Relaxed structures from a DFT study of these cases:
- an O vacancy with 2 N in place of 2 O beside it near the interface of orthorhombic Hf0.5Zr0.5O2(100) on amorphous Al2O3
- an O vacancy near the interface of orthorhombic Hf0.5Zr0.5O2(100) on amorphous Al2O3

They can include metastable forms and reference structures, such as a clean host or a free molecule. Learned potentials proposed many of the starting structures, and made any amorphous part.

A periodic cell (Al54Hf25N2O178Zr25, charge +4), relaxed in r2SCAN:
284
Lattice="11.3069 0 0 0.0483 11.343 0 0 0 24.4208" pbc="T T T"
O 6.212 1.574 0.107
O 7.126 3.968 0.074
O 3.64 8.177 0.089
O 7.487 8.737 0.147
O 4.52 10.746 0.087
O 1.432 3.417 0.183
O 4.698 4.474 0.232
O 8.661 6.129 0.234
O 8.938 2.153 0.45
O 10.089 10.122 0.371
O 1.84 10.998 0.527
O 11.164 6.491 0.554
Zr 6.44 11.069 0.949
Zr 4.152 6.384 1.055
Zr 1.92 1.653 1.151
Zr 8.864 4.248 1.186
Zr 11.105 8.385 1.24
Hf 1.088 5.066 1.429
Hf 9.878 0.629 1.544
Hf 5.54 3.022 1.457
Hf 7.544 7.223 1.521
Hf 3.263 9.721 1.452
O 3.8 1.797 1.819
O 8.19 10.94 1.984
O 10.662 4.03 2.089
O 1.558 8.593 2.076
O 5.928 6.17 2.247
O 9.456 7.916 2.429
O 0.417 1.127 2.508
O 2.808 5.627 2.534
O 5.094 10.197 2.476
O 7.308 3.394 2.573
O 6.077 1.189 2.702
O 3.873 7.984 2.725
O 1.642 3.378 2.786
O 8.365 5.662 2.817
O 10.607 10.24 2.828
O 0.391 6.371 3.137
O 7.106 8.534 3.135
O 2.653 10.921 3.126
O 9.392 1.761 3.21
O 4.88 3.916 3.226
Zr 4.354 0.627 3.708
Zr 8.822 9.656 3.699
Zr 11.153 2.884 3.777
Zr 2.123 7.41 3.781
Zr 6.585 5.113 3.86
Hf 7.552 1.825 4.061
Hf 3.075 4.072 4.104
Hf 9.883 6.364 4.063
Hf 5.326 8.642 4.081
Hf 0.815 10.885 4.077
O 3.167 2.002 4.635
O 7.712 11.099 4.638
O 9.999 4.329 4.669
O 5.439 6.602 4.711
O 0.954 8.846 4.665
O 0.149 1.26 5.139
O 2.415 5.805 5.144
O 9.214 8.083 5.103
O 4.683 10.373 5.136
O 6.935 3.512 5.199
O 5.79 1.286 5.365
O 1.297 3.54 5.404
O 8.083 5.821 5.387
O 3.543 8.107 5.386
O 10.347 10.359 5.396
O 8.847 2.009 5.821
O 11.121 6.554 5.83
O 6.606 8.83 5.831
O 2.076 11.059 5.843
O 4.339 4.268 5.851
Zr 1.954 1.77 6.375
Zr 8.746 4.071 6.377
Zr 4.234 6.34 6.39
Zr 11.009 8.617 6.364
Zr 6.5 10.883 6.368
Hf 9.981 0.603 6.679
Hf 5.498 2.852 6.724
Hf 0.96 5.134 6.696
Hf 7.755 7.403 6.696
Hf 3.252 9.675 6.725
O 3.781 1.706 7.308
O 10.572 3.996 7.303
O 6.086 6.235 7.264
O 1.529 8.543 7.349
O 8.333 10.792 7.298
O 2.723 5.636 7.738
O 0.444 1.103 7.757
O 7.272 3.37 7.782
O 9.523 7.921 7.774
O 5.039 10.165 7.82
O 6.141 1.115 8.03
O 1.593 3.362 8.036
O 8.452 5.645 7.991
O 3.908 7.912 8.005
O 10.698 10.148 7.995
O 9.398 1.735 8.47
O 4.908 3.97 8.482
O 0.372 6.282 8.489
O 7.175 8.488 8.496
O 2.673 10.8 8.481
Zr 4.357 0.561 9.016
Zr 11.068 2.884 9.02
Zr 6.652 5.108 8.985
Zr 2.12 7.359 8.982
Zr 8.889 9.676 8.987
Hf 3.078 3.99 9.275
Hf 9.859 6.348 9.33
Hf 0.79 10.934 9.264
Hf 7.6 1.843 9.371
Hf 5.368 8.561 9.368
O 5.428 6.499 9.835
O 3.22 2.005 9.929
O 7.74 11.124 9.94
O 9.987 4.331 9.987
O 1.205 8.929 10.16
O 2.445 5.686 10.277
O 0.106 1.271 10.356
O 6.986 3.546 10.393
O 9.277 8.078 10.439
O 4.684 10.285 10.547
O 8.062 5.842 10.589
O 3.576 7.955 10.624
O 10.319 10.412 10.556
O 5.784 1.276 10.691
O 1.291 3.555 10.735
O 2.04 11.167 11.011
O 6.688 8.804 11.109
O 8.851 1.987 11.155
O 4.374 4.147 11.198
O 11.181 6.619 11.17
Zr 1.872 1.729 11.53
Zr 4.192 6.13 11.5
Zr 10.974 8.737 11.619
Zr 6.615 10.785 11.585
Zr 8.66 4.093 11.67
Hf 2.921 9.54 11.687
Hf 0.936 5.173 11.934
Hf 7.866 7.338 11.974
Hf 10.047 0.638 12.12
Hf 5.371 2.651 12.098
O 5.871 6.639 12.451
O 10.579 4.167 12.636
O 8.45 10.681 12.714
O 3.489 2.009 12.762
O 2.55 6.076 12.82
O 1.472 8.491 12.842
O 0.426 1.607 12.964
O 7.074 3.22 12.982
O 11.071 10.316 13.04
O 9.599 8.031 13.127
O 5.839 0.476 13.224
O 8.263 5.634 13.156
N 4.335 8.709 13.232
O 2.683 10.64 13.578
O 9.467 2.005 13.818
O 7.271 8.337 13.84
Al 11.022 2.975 13.907
O 1.505 3.795 14.045
Al 5.734 7.557 13.961
N 3.893 7.935 14.142
Al 8.647 9.498 14.092
Al 1.111 9.934 14.149
Al 2.994 2.837 14.243
Al 2.039 7.198 14.198
Al 7.974 2.691 14.369
O 4.438 3.782 14.358
O 0.324 6.325 14.45
Al 10.191 7.349 14.729
Al 7.724 5.638 14.843
Al 6.404 0.229 14.864
O 5.973 6.099 15
Al 3.499 11.263 14.965
O 2.595 1.49 15.311
Al 4.439 5.199 15.338
O 1.409 8.501 15.338
O 7.705 10.422 15.328
O 7.08 1.703 15.432
O 2.723 5.861 15.445
O 9.996 9.046 15.358
O 8.188 4.056 15.47
Al 0.992 4.943 15.461
O 10.907 3.737 15.569
O 0.666 11.003 15.597
O 8.904 6.64 15.691
O 4.966 0.173 15.825
O 3.128 10.143 16.339
Al 1.539 0.83 16.59
Al 10.974 9.914 16.58
Al 9.52 3.811 16.668
Al 2.206 8.77 16.92
Al 8.162 10.214 17.025
O 4.401 4.988 17.091
Al 7.33 1.932 17.151
O 9.071 2.229 17.34
O 1.134 5.201 17.267
O 9.772 10.833 17.446
O 6.852 6.262 17.526
O 7.868 8.56 17.544
Al 4.333 10.994 17.464
Al 2.845 5.759 17.581
Al 8.706 6.813 17.579
O 7.212 0.242 17.739
O 5.258 9.388 17.741
O 0.411 1.405 17.783
O 6.412 3.167 17.819
O 9.533 5.113 17.807
O 3.009 7.498 17.797
O 0.774 9.318 17.847
O 2.776 0.693 17.873
Al 6.252 7.928 17.877
Al 5.92 4.781 17.982
O 10.343 7.368 18.063
Al 10.061 1.095 18.359
Al 11.227 5.814 18.477
O 4.986 0.083 19.096
Al 1.625 1.152 19.216
Al 11.309 8.385 19.248
O 3.103 5.487 19.397
O 1.026 6.954 19.427
Al 6.989 0.136 19.484
O 5.587 7.696 19.532
Al 5.039 9.446 19.571
O 1.691 2.924 19.731
O 5.826 4.94 19.733
O 10.23 2.216 19.801
O 8.18 6.674 19.815
Al 2.74 7.301 19.837
O 8.883 0.257 19.879
O 3.303 9.144 19.905
O 10.821 4.848 19.968
O 0.52 11.218 19.973
O 9.845 8.915 20.196
O 6.839 1.656 20.322
O 4.446 2.829 20.305
O 8.092 3.756 20.316
Al 3.077 3.95 20.266
Al 9.096 5.151 20.352
Al 6.453 6.428 20.368
O 6.562 10.053 20.352
O 2.741 0.569 20.518
Al 4.422 1.075 20.468
Al 0.119 3.283 20.46
Al 8.635 2.058 20.632
Al 6.25 3.379 20.551
Al 10.277 10.615 20.68
Al 2.077 10.26 20.757
O 0.892 8.922 20.934
Al 8.97 7.719 21.274
O 3.026 7.192 21.763
O 9.244 6.011 21.863
O 5.018 0.283 21.951
O 2.552 4.321 21.958
O 0.264 2.787 22.148
O 6.361 6.258 22.089
O 7.743 8.697 22.081
Al 6.358 10.297 22.105
O 6.251 3.486 22.33
O 8.782 2.105 22.386
Al 0.308 8.152 22.418
O 2.794 10.125 22.419
O 10.33 10.634 22.412
O 0.477 6.392 22.467
O 5.299 8.892 22.494
Al 2.134 5.918 22.664
Al 3.599 8.576 22.79
Al 1.842 2.999 22.942
O 9.908 8.078 22.937
Al 3.673 0.149 23.13
Al 6.571 7.788 23.131
O 2.777 1.615 23.4
Al 10.227 2.487 23.429
Al 6.053 4.962 23.43
Al 8.854 9.62 23.439
O 7.47 10.905 23.364
Al 7.365 2.464 23.467
Al 10.121 6.019 23.45
O 0.85 8.978 23.837
Al 0.281 10.72 23.823
O 10.094 4.225 23.854
O 11.176 1.133 24.262
O 2.427 5.849 24.385
O 5.951 6.677 24.357

A periodic cell (Al54Hf25N2O178Zr25, charge +4), relaxed in r2SCAN:
284
Lattice="11.3069 0 0 0.0483 11.343 0 0 0 24.4208" pbc="T T T"
O 6.217 1.569 0.107
O 7.12 3.962 0.08
O 3.639 8.174 0.097
O 7.483 8.73 0.144
O 4.512 10.745 0.088
O 1.416 3.412 0.177
O 4.693 4.469 0.228
O 8.653 6.129 0.223
O 8.929 2.155 0.437
O 10.086 10.116 0.367
O 11.157 6.482 0.548
O 1.83 10.997 0.528
Zr 6.435 11.067 0.942
Zr 1.914 1.651 1.149
Zr 4.149 6.381 1.052
Zr 8.859 4.254 1.175
Zr 11.099 8.375 1.233
Hf 1.083 5.064 1.425
Hf 9.871 0.63 1.537
Hf 5.54 3.022 1.454
Hf 7.54 7.227 1.516
Hf 3.255 9.724 1.452
O 3.795 1.804 1.817
O 8.181 10.943 1.978
O 10.653 4.034 2.084
O 1.547 8.603 2.075
O 5.918 6.186 2.246
O 9.445 7.924 2.426
O 0.405 1.138 2.504
O 2.798 5.638 2.535
O 5.084 10.207 2.478
O 7.301 3.405 2.578
O 6.069 1.2 2.708
O 3.861 7.994 2.727
O 1.634 3.387 2.785
O 8.356 5.669 2.812
O 10.592 10.255 2.827
O 0.377 6.384 3.13
O 7.095 8.543 3.13
O 2.641 10.939 3.118
O 9.378 1.767 3.205
O 4.871 3.929 3.22
Zr 4.34 0.644 3.702
Zr 8.805 9.674 3.692
Zr 11.136 2.899 3.774
Zr 2.107 7.426 3.777
Zr 6.575 5.124 3.855
Hf 7.541 1.842 4.065
Hf 3.066 4.089 4.1
Hf 9.87 6.38 4.059
Hf 5.314 8.66 4.072
Hf 0.801 10.905 4.07
O 3.16 2.023 4.632
O 7.695 11.115 4.636
O 9.984 4.346 4.67
O 5.432 6.62 4.712
O 0.936 8.867 4.66
O 0.133 1.279 5.135
O 2.402 5.823 5.142
O 9.197 8.103 5.099
O 4.668 10.393 5.13
O 6.917 3.533 5.208
O 5.783 1.307 5.385
O 1.283 3.56 5.399
O 8.068 5.843 5.389
O 3.528 8.128 5.377
O 10.325 10.383 5.393
O 8.833 2.036 5.82
O 11.108 6.58 5.821
O 6.59 8.856 5.829
O 2.064 11.088 5.827
O 4.326 4.29 5.852
Zr 1.948 1.795 6.37
Zr 8.721 4.093 6.382
Zr 4.224 6.365 6.381
Zr 10.985 8.645 6.355
Zr 6.48 10.905 6.37
Hf 9.966 0.63 6.673
Hf 5.481 2.876 6.742
Hf 0.942 5.156 6.687
Hf 7.737 7.43 6.692
Hf 3.244 9.71 6.707
O 3.766 1.733 7.308
O 10.55 4.028 7.306
O 6.069 6.273 7.275
O 1.507 8.595 7.34
O 8.306 10.841 7.299
O 0.425 1.138 7.748
O 2.701 5.679 7.733
O 7.257 3.395 7.805
O 9.501 7.952 7.769
O 5.02 10.202 7.813
O 1.583 3.398 8.029
O 8.423 5.672 7.996
O 3.896 7.947 7.986
O 10.673 10.182 7.987
O 6.1 1.155 8.089
O 9.375 1.759 8.478
O 4.891 4.032 8.476
O 0.35 6.324 8.473
O 7.159 8.537 8.493
O 2.651 10.844 8.451
Zr 4.318 0.589 9.047
Zr 11.057 2.907 9.011
Zr 6.622 5.149 8.997
Zr 2.102 7.414 8.951
Zr 8.858 9.73 8.987
Hf 0.769 10.972 9.248
Hf 3.058 4.076 9.269
Hf 9.835 6.388 9.312
Hf 7.582 1.855 9.405
Hf 5.351 8.618 9.352
O 3.278 2.098 9.937
O 5.431 6.573 9.856
O 10.015 4.367 10.006
O 7.712 11.146 9.966
O 1.181 8.98 10.17
O 2.406 5.772 10.271
O 0.107 1.302 10.351
O 6.926 3.576 10.427
O 9.224 8.12 10.429
O 4.658 10.315 10.547
O 10.291 10.456 10.547
O 8.074 5.834 10.599
O 3.545 8.02 10.578
O 1.311 3.577 10.695
O 5.789 1.295 10.831
O 2.084 11.227 10.934
O 8.863 2.04 11.148
O 11.126 6.666 11.125
O 6.627 8.824 11.144
O 4.334 4.334 11.156
Zr 1.894 1.761 11.525
Zr 4.179 6.311 11.543
Zr 10.925 8.77 11.601
Zr 8.693 4.105 11.695
Hf 2.843 9.571 11.686
Zr 6.563 10.79 11.652
Hf 0.915 5.223 11.817
Hf 5.345 2.872 12.007
Hf 7.853 7.34 11.967
Hf 10.051 0.677 12.123
O 5.93 6.59 12.467
O 10.648 4.198 12.641
O 3.537 2.076 12.684
O 2.476 6.098 12.809
O 1.389 8.455 12.831
O 8.425 10.751 12.763
O 0.436 1.63 12.944
O 7.061 3.207 12.977
O 11.055 10.339 13.016
O 9.596 8.026 13.12
O 8.279 5.634 13.193
N 4.146 8.5 13.265
O 5.649 11.333 13.422
O 2.64 10.633 13.487
O 9.478 2.072 13.784
O 7.286 8.351 13.785
Al 11.064 2.991 13.931
Al 5.732 7.599 13.948
Al 8.69 9.494 14.085
Al 1.114 9.941 14.13
O 1.563 3.679 14.225
Al 1.872 7.124 14.171
Al 3.075 2.708 14.283
O 4.466 3.771 14.327
N 4.539 9.042 14.348
Al 7.96 2.685 14.362
O 0.272 6.306 14.532
Al 10.115 7.294 14.734
Al 3.813 10.964 14.801
Al 6.459 0.08 14.946
Al 7.649 5.645 14.862
O 5.867 6.165 15
O 2.816 1.27 15.219
Al 4.391 5.173 15.325
O 1.64 8.498 15.267
O 10.08 8.989 15.342
O 7.128 1.608 15.383
O 2.75 5.943 15.366
O 7.808 10.34 15.393
O 8.099 4.051 15.48
Al 0.996 4.893 15.497
O 10.838 3.796 15.56
O 0.663 10.959 15.556
O 8.828 6.636 15.721
O 5.079 0.084 15.961
O 3.043 10.268 16.425
Al 1.798 0.597 16.535
Al 10.998 9.91 16.572
Al 9.462 3.824 16.653
Al 2.274 8.754 16.914
Al 7.35 1.871 17.119
O 4.361 4.925 17.078
Al 8.193 10.161 17.101
O 9.103 2.197 17.276
O 1.18 5.18 17.273
O 6.807 6.229 17.508
O 9.805 10.791 17.484
Al 4.374 11.03 17.512
Al 8.677 6.79 17.644
O 7.849 8.52 17.607
O 0.544 1.259 17.685
Al 2.867 5.745 17.652
O 7.257 0.209 17.773
O 6.438 3.128 17.757
O 9.51 5.088 17.83
O 3.062 7.48 17.804
O 0.798 9.252 17.803
O 5.223 9.36 17.765
O 2.932 0.815 17.92
Al 6.207 7.898 17.868
Al 5.905 4.726 17.958
O 10.344 7.331 18.075
Al 10.175 1.098 18.247
Al 11.241 5.79 18.473
O 5.035 0.048 19.148
Al 1.683 1.147 19.175
Al 11.331 8.357 19.235
O 3.138 5.479 19.439
O 1.057 6.927 19.405
Al 7.011 0.107 19.519
O 5.579 7.662 19.541
Al 5.054 9.425 19.59
O 10.266 2.17 19.723
O 1.707 2.914 19.715
O 5.855 4.893 19.711
O 8.186 6.643 19.778
Al 2.756 7.303 19.874
O 3.316 9.133 19.926
O 8.872 0.219 19.953
O 10.843 4.817 19.957
O 0.552 11.188 19.956
O 9.87 8.89 20.191
O 6.851 1.641 20.326
O 4.463 2.816 20.323
O 8.128 3.716 20.302
Al 3.091 3.926 20.282
Al 9.113 5.123 20.325
Al 0.13 3.245 20.434
Al 6.458 6.391 20.35
O 6.585 10.01 20.373
O 2.753 0.562 20.53
Al 4.436 1.062 20.477
Al 8.665 2.009 20.607
Al 6.279 3.352 20.56
Al 10.295 10.602 20.667
Al 2.08 10.255 20.758
O 0.92 8.886 20.924
Al 8.981 7.704 21.259
O 9.254 5.998 21.833
O 3.037 7.178 21.781
O 5.027 0.274 21.965
O 2.551 4.305 21.965
O 0.259 2.766 22.129
O 6.368 6.237 22.075
O 7.759 8.669 22.086
Al 6.36 10.288 22.114
O 6.274 3.477 22.333
O 8.798 2.091 22.37
Al 0.313 8.148 22.415
O 2.791 10.116 22.427
O 10.366 10.601 22.402
O 0.481 6.384 22.461
O 5.304 8.881 22.502
Al 2.134 5.904 22.667
Al 3.603 8.572 22.797
Al 1.831 2.985 22.938
O 9.916 8.054 22.941
Al 3.669 0.144 23.127
Al 6.575 7.768 23.119
O 2.771 1.608 23.406
Al 10.228 2.483 23.418
Al 6.053 4.951 23.426
Al 10.119 6.019 23.433
Al 8.857 9.6 23.436
O 7.479 10.893 23.365
Al 7.385 2.453 23.468
O 10.088 4.223 23.842
O 0.853 8.965 23.841
Al 0.283 10.71 23.821
O 11.168 1.127 24.258
O 5.947 6.664 24.345
O 2.423 5.842 24.388

A periodic cell (Al54Hf25N2O178Zr25, charge +3, net moment 1 μB), relaxed in r2SCAN:
284
Lattice="11.3069 0 0 0.0483 11.343 0 0 0 24.4208" pbc="T T T"
O 6.204 1.576 0.108
O 7.122 3.968 0.074
O 3.633 8.172 0.09
O 7.489 8.725 0.145
O 4.513 10.742 0.091
O 1.424 3.409 0.189
O 4.693 4.472 0.232
O 8.658 6.122 0.24
O 10.084 10.114 0.373
O 8.932 2.151 0.457
O 1.836 10.993 0.522
O 11.162 6.486 0.556
Zr 6.434 11.076 0.955
Zr 4.15 6.383 1.059
Zr 1.918 1.646 1.157
Zr 8.859 4.245 1.195
Zr 11.102 8.379 1.245
Hf 1.087 5.064 1.436
Hf 9.874 0.625 1.55
Hf 5.538 3.026 1.463
Hf 7.543 7.222 1.526
Hf 3.262 9.72 1.457
O 3.798 1.802 1.816
O 8.185 10.938 1.979
O 10.66 4.033 2.09
O 1.557 8.595 2.074
O 5.926 6.167 2.244
O 9.452 7.919 2.429
O 0.415 1.13 2.51
O 2.807 5.631 2.538
O 5.092 10.202 2.479
O 7.306 3.399 2.576
O 6.074 1.196 2.704
O 3.873 7.989 2.726
O 1.64 3.383 2.791
O 8.362 5.665 2.822
O 10.602 10.247 2.832
O 0.389 6.379 3.134
O 7.103 8.537 3.134
O 2.651 10.93 3.122
O 9.39 1.764 3.21
O 4.877 3.92 3.227
Zr 4.353 0.635 3.716
Zr 8.818 9.661 3.708
Zr 11.15 2.891 3.787
Zr 2.121 7.418 3.787
Zr 6.582 5.121 3.87
Hf 7.552 1.835 4.071
Hf 3.074 4.08 4.113
Hf 9.883 6.37 4.07
Hf 5.325 8.653 4.089
Hf 0.814 10.894 4.086
O 3.17 2.011 4.635
O 7.706 11.107 4.631
O 9.996 4.337 4.667
O 5.436 6.614 4.707
O 0.951 8.855 4.658
O 0.15 1.27 5.141
O 2.414 5.817 5.145
O 9.213 8.092 5.101
O 4.683 10.386 5.139
O 6.934 3.523 5.201
O 5.792 1.3 5.369
O 1.302 3.549 5.406
O 8.082 5.833 5.389
O 3.543 8.124 5.386
O 10.349 10.37 5.398
O 8.847 2.02 5.818
O 4.342 4.283 5.85
O 11.125 6.564 5.825
O 6.605 8.844 5.83
O 2.078 11.069 5.844
Zr 1.961 1.782 6.392
Zr 8.743 4.085 6.393
Zr 4.232 6.359 6.398
Zr 11.012 8.628 6.372
Zr 6.496 10.899 6.378
Hf 9.986 0.619 6.686
Hf 5.495 2.867 6.737
Hf 0.965 5.143 6.705
Hf 7.754 7.416 6.704
Hf 3.255 9.691 6.741
O 3.787 1.709 7.31
O 10.58 4.002 7.293
O 6.08 6.255 7.263
O 1.53 8.566 7.343
O 8.335 10.805 7.28
O 2.731 5.651 7.735
O 0.452 1.113 7.753
O 7.268 3.391 7.78
O 9.523 7.939 7.765
O 5.043 10.186 7.83
O 6.143 1.133 8.032
O 1.611 3.382 8.038
O 8.444 5.663 7.986
O 3.909 7.935 8.003
O 10.7 10.166 7.993
O 9.399 1.75 8.463
O 4.905 3.988 8.487
O 0.377 6.295 8.475
O 7.171 8.507 8.496
O 2.679 10.819 8.496
Zr 4.371 0.575 9.045
Zr 11.085 2.889 9.021
Zr 6.631 5.147 9.005
Zr 2.129 7.367 8.989
Zr 8.884 9.703 8.983
Hf 3.087 4.029 9.312
Hf 9.865 6.361 9.328
Hf 0.8 10.922 9.274
Hf 7.597 1.874 9.374
Hf 5.37 8.582 9.392
O 5.411 6.537 9.849
O 3.233 2.019 9.942
O 7.73 11.15 9.914
O 10.002 4.34 9.966
O 1.186 8.919 10.145
O 0.123 1.264 10.34
O 2.444 5.72 10.276
O 6.977 3.578 10.379
O 9.258 8.109 10.409
O 10.307 10.437 10.544
O 8.079 5.856 10.565
O 3.563 7.99 10.613
O 4.678 10.304 10.584
O 5.776 1.323 10.702
O 1.294 3.539 10.702
O 8.839 2.003 11.144
O 6.671 8.834 11.132
O 2.027 11.112 11.068
O 4.364 4.231 11.225
O 11.123 6.628 11.157
Zr 1.881 1.703 11.53
Zr 4.178 6.253 11.615
Zr 10.945 8.761 11.606
Zr 6.614 10.834 11.578
Zr 8.639 4.114 11.659
Hf 2.894 9.479 11.786
Hf 0.888 5.138 11.894
Hf 7.906 7.36 11.953
Hf 10.038 0.657 12.119
Hf 5.319 2.724 12.125
O 5.99 6.607 12.4
O 10.518 4.144 12.599
O 2.436 6.096 12.747
O 8.458 10.69 12.69
O 3.46 2.019 12.763
O 1.342 8.515 12.821
O 0.422 1.622 12.943
O 7.068 3.239 12.975
O 8.309 5.649 13.146
O 9.64 8.054 13.122
O 11.043 10.372 13.056
O 5.871 0.474 13.22
N 3.888 8.072 13.42
O 2.704 10.598 13.645
O 9.465 1.99 13.832
O 1.452 3.933 13.833
O 7.347 8.307 13.788
Al 11.029 2.988 13.879
Al 5.794 7.529 13.907
Al 2.053 7.229 14.096
Al 8.67 9.52 14.07
Al 2.939 2.928 14.195
O 4.437 3.847 14.207
Al 1.083 9.994 14.168
Al 7.958 2.675 14.354
N 4.623 8.813 14.357
O 0.33 6.379 14.484
Al 10.196 7.37 14.724
Al 7.735 5.642 14.814
Al 6.368 0.227 14.873
O 5.964 6.101 14.971
Al 3.814 10.341 14.97
Al 4.446 5.187 15.295
O 1.57 8.522 15.283
O 7.71 10.43 15.313
O 7.032 1.715 15.432
O 8.182 4.053 15.447
Al 1.018 4.957 15.398
O 2.775 5.915 15.355
O 10.057 9.072 15.357
O 2.306 2.095 15.509
O 10.925 3.764 15.52
O 0.727 11.032 15.628
O 8.903 6.651 15.677
O 4.904 0.079 15.797
Al 1.576 0.976 16.541
Al 9.539 3.804 16.615
O 3.147 10.016 16.551
Al 10.993 9.983 16.598
Al 2.171 8.666 16.965
Al 8.149 10.209 17.015
Al 7.336 1.936 17.142
O 4.407 4.952 17.051
O 1.16 5.207 17.221
O 9.08 2.23 17.305
O 9.751 10.844 17.45
O 6.856 6.253 17.514
O 7.895 8.546 17.532
Al 4.307 11.041 17.485
Al 2.865 5.697 17.601
Al 8.714 6.791 17.553
O 7.212 0.25 17.734
O 2.787 0.737 17.85
O 0.402 1.363 17.802
O 6.424 3.157 17.839
O 9.544 5.087 17.77
O 3.02 7.428 17.843
O 0.732 9.25 17.837
O 5.326 9.412 17.765
Al 6.272 7.93 17.866
Al 5.923 4.771 17.968
O 10.33 7.322 18.093
Al 10.052 1.1 18.345
Al 11.232 5.778 18.453
O 4.989 0.099 19.103
Al 1.62 1.119 19.192
Al 11.293 8.34 19.259
O 3.105 5.434 19.406
O 1.026 6.913 19.429
Al 6.965 0.13 19.478
O 5.593 7.678 19.523
Al 5.042 9.425 19.562
O 1.68 2.889 19.745
O 5.822 4.928 19.722
O 10.211 2.192 19.805
O 8.174 6.651 19.825
Al 2.742 7.267 19.831
O 8.863 0.238 19.889
O 3.306 9.119 19.908
O 10.814 4.818 19.95
O 0.521 11.178 19.983
O 9.841 8.894 20.206
O 6.831 1.644 20.335
O 4.441 2.813 20.322
O 8.089 3.741 20.322
Al 3.061 3.91 20.281
Al 9.095 5.134 20.353
Al 6.449 6.412 20.364
O 6.547 10.05 20.362
O 2.736 0.539 20.504
Al 4.409 1.062 20.478
Al 0.106 3.255 20.456
Al 6.245 3.369 20.546
Al 8.621 2.036 20.639
Al 10.263 10.599 20.675
Al 2.069 10.232 20.752
O 0.896 8.881 20.935
Al 8.963 7.699 21.277
O 3.034 7.165 21.764
O 9.251 5.992 21.866
O 5.002 0.278 21.964
O 2.538 4.301 21.967
O 6.356 6.251 22.087
O 7.741 8.685 22.08
Al 6.344 10.296 22.111
O 0.244 2.775 22.151
O 6.245 3.486 22.329
O 8.77 2.095 22.393
Al 0.301 8.137 22.423
O 2.786 10.105 22.417
O 10.322 10.616 22.41
O 0.476 6.377 22.474
O 5.295 8.884 22.501
Al 2.132 5.902 22.668
Al 3.596 8.559 22.786
Al 1.82 2.984 22.947
O 9.902 8.06 22.943
Al 3.653 0.133 23.136
Al 6.569 7.781 23.131
O 2.76 1.602 23.396
Al 10.213 2.479 23.436
Al 6.047 4.959 23.43
Al 8.847 9.608 23.44
O 7.46 10.895 23.368
Al 7.353 2.466 23.467
Al 10.118 6.01 23.456
O 0.842 8.97 23.838
Al 0.271 10.71 23.822
O 10.088 4.217 23.86
O 11.165 1.123 24.262
O 2.425 5.841 24.389
O 5.946 6.673 24.355
